DFT results

Ti$_3$MnO$_8$ (Cm, no. 8); GGA-PBEsol; shear modulus (Hill average): 69.37 GPa; Young's modulus (Hill average): 186.0 GPa; highest zone-centre vibration of the computed cell: 845.3 cm⁻¹; largest spin moment on one atom: 2.353 μB; Poisson's ratio (Hill average): 0.341; longitudinal speed of sound in a polycrystal: 8.544 km/s
Y$_2$CI$_2$ (P$\bar{3}$m1, no. 164), ultrathin sheet, 3L; r²SCAN+D3(BJ); mean electron effective mass: 0.36 electron masses
A15 W$_3$Si, neutral vacancy on the Si sublattice (V$_{Si}$), 32-atom host supercell, Si-rich regime; r²SCAN; formation energy: 2.90 eV
RuNi$_3$Al$_4$ (P4/mmm, no. 123), (110) face, thickness t = 8.3 Å; N12; density of states within about 0.2 eV of the Fermi level: 0.529 states/eV per atom
potassium hexabromoiridate (K$_2$IrBr$_6$) (C2/m, no. 12); GGA-PBEsol; net magnetic moment: 0.09 μB per atom
rutile vanadium(IV) oxide (P4$_2$/mnm, no. 136), P-on-vanadium substitution (P$_{V}$), 1 out of 8; r²SCAN; density of states within about 0.4 eV of the Fermi level: 0.363 states/eV per atom; spin polarisation near the Fermi level: 99.88 %; net spin moment of the cell: 8 μB; largest spin moment on one atom: 1.075 μB
yttrium selenide fluoride (YSeF) (P6$_3$/mmc, no. 194), (11$\bar{2}$0) face, thickness t = 7.9 Å; HISS; electron affinity: 2.97 eV
Bi$_2$InO$_4$F (C2/m, no. 12), (010) face, thickness t = 5.1 Å; HSE; theoretical smallest direct gap: 2.501 eV